Calculated properties

[HSE06] Nb₄VC₂N₃ in No. 156, neutral N vacancy (site 3 of 3), simulation box of 40 atoms: density of electronic states g(E) within roughly 0.4 eV on either side of the Fermi level = 0.359 states/eV per atom
[HSE06] HfVGa in No. 129, (100)-oriented surface, film 9.2 angstroms in thickness: calculated electronic band gap = 0.0 eV
[HSE06] K2NiF4-type Ca2SiO4 in I4/mmm, Pd substituting for Si, 1 in 5: calculated largest energy gap near the Fermi level = 3.512 eV, calculated E_gap (HOMO-LUMO) = 3.512 eV
[AM05] ScZrTi2P2 in I4mm: density of electronic states g(E) within roughly 0.4 eV on either side of the Fermi level = 0.746 states/eV per atom
[r2SCAN+rVV10] cinnabar-type mercuric selenide, Re at the Hg position, 1 in every 12 substituted: energy of substitution = 2.5 eV
[HSEsol] MgCdHgTe₃ in No. 8, (010)-oriented surface, film 4.6 angstroms in thickness: calculated E_g^dir = 2.674 eV
[PET-OMAD-S (machine-learned potential)] ordered Si₀.₅Ge₀.₃Sn₀.₂ in No. 8: bulk modulus = 67 GPa
[HSE06] ordered InTe₀.₅S₀.₅, Se at the S position in a sheet, 1 in every 9 substituted: calculated largest energy gap near the Fermi level = 1.706 eV, calculated E_gap (HOMO-LUMO) = 1.706 eV
[HSE06] Ca₅TaN₄F₂ in No. 38, neutral N vacancy (5-fold site), 36-atom cell, chemical potentials of the pure elements (remark: doubtful: it includes the strain energy of another functional's geometry): formation energy = 3.0 eV
[HSE06] IrIn₃ in No. 62, (110)-oriented surface, film 5.5 angstroms in thickness: work function φ = 4.2 eV
[r2SCAN] CaSn₂ in No. 166, Cd at the Sn position (6-fold site), 1 in every 16 substituted: cell parameter a = 4.513 angstrom, c lattice constant = 31.29 angstrom, average nearest-neighbor distance at the 6-coordinate dopant site = 2.994 angstrom, relative change in volume per atom = -0.536 %
[PBEsol+D3(BJ)] InGa₅P₃As₃ in No. 25, neutral P antisite on the Ga site (next to 3 As and 1 P), 24-atom cell, chemical potentials of the pure elements (remark: doubtful: it includes the strain energy of another functional's geometry): formation energy = 2.4 eV
[MACE-MPA-0 (machine-learned potential)] V₂Pd in No. 227, neutral N in an interstitial position, 24-atom supercell, Pd-rich conditions: formation energy = -0.1 eV
[r2SCAN] Sc₃Zr in No. 123, (110)-oriented surface, film 9.0 angstroms in thickness: calculated electronic band gap = 0.0 eV
[HISS] marcasite-type osmium ditelluride, (100)-oriented surface, film 15.8 angstroms in thickness: calculated electronic band gap = 0.0 eV
[HSE06] Nb₈Ir in No. 139, (100)-oriented surface, film 14.5 angstroms in thickness (remark: doubtful: it includes the strain energy of another functional's geometry): specific surface energy = 3.0 J/m²
[vdW-DF-C09] Sr₂MgAu₄In₃ in No. 21, Pt at the Au position (site 1 of 3), 1 in every 12 substituted: density of electronic states g(E) within roughly 0.4 eV on either side of the Fermi level = 0.480 states/eV per atom
[MS-PBEl] La4Ir3Cu in Pmm2: density of electronic states g(E) within roughly 0.4 eV on either side of the Fermi level = 0.557 states/eV per atom
[r2SCAN] KBa2TlI6 in R3, Na substituting for Ba (site 1 of 2), 1 in 8: net spin magnetization integrated over the cell = 1 μB, max. atomic spin moment m_s = 0.228 μB
[rMS-RPBEl] Hf₂InN in No. 166, C at the N position, 1 in every 7 substituted (remark: doubtful: it includes the strain energy of another functional's geometry): energy of substitution = 0.6 eV
[HSE06] YTiIr₂Al in No. 119: density of electronic states g(E) within roughly 0.2 eV on either side of the Fermi level = 0.530 states/eV per atom
[SevenNet-0 (machine-learned potential)] LaY₄P₅ in No. 71, (001)-oriented surface, film 10.0 angstroms in thickness: specific surface energy = 1.4 J/m²
[PBEsol+DMFT] Hf2NbCr2C5 in R3m: highest long-lived on-site d-electron moment in the paramagnetic (PM) phase = 1.167 μB, maximum instantaneous local moment of a d shell = 2.210 μB
[HSE06] Ir₂Si in No. 62, (010)-oriented surface, film 8.0 angstroms in thickness: density of electronic states g(E) within roughly 0.2 eV on either side of the Fermi level = 0.563 states/eV per atom